Calculated properties

| Crystal | System | Functional | Remark | Overall energy change of reaction from isolated reactants to isolated products [eV] |
|---|---|---|---|---|
| amorphous SiO2 with 4.1 OH per nm² | reaction O-H* + RuCp2 → O-Ru(C5H5)* + CpH (RuCp2 = bis(cyclopentadienyl)ruthenium) at a full inhibitor layer of butylphosphonic acid (bound by BuPO3H2 + OH* → PC4H10O3* + H2O; 3.4 per nm²), less one molecule per cell,, 1.45 nm² cell | rev-vdW-DF2//r²SCAN+rVV10 | not checked against measurements; one patch of a glass that a learned potential made; the separated products may be too high; the slab has a lower form | 2.04 |